Calculated properties

We ran r²SCAN on orthorhombic ZrTi2N3 (Immm, no. 71) ((001) biaxial strain, ε = -2%) and found that its density of states within about 0.2 eV of the Fermi level is 0.403 states/eV per atom, its energy relative to the unstrained cell is 15.80 meV/atom and its mean in-plane stress, positive in tension is -12.20 GPa. We ran HSE03 on tetragonal La2Ti2O5Se (P4/mmm, no. 123) and found that its calculated band gap is 0.00 eV. When RuNiGe4 (R-3m) (+2% biaxial strain in the (11-20) plane) is calculated with GGA-PBEsol, the volume is 16.1 Å³/atom. When monoclinic Sn4S5Se3 (Pm, no. 6) (Pm ordered phase, 50% dissimilar pairs) is calculated with MACE-MPA-0+D3(BJ) (machine-learned potential), the volume is 23.4 Å³/atom.